First-principles data

According to N12-SX, HgPbSe₂ (space group P-4m2) has an energy of mixing from HgSe and PbSe in the F-43m structure of 38.26 meV/atom.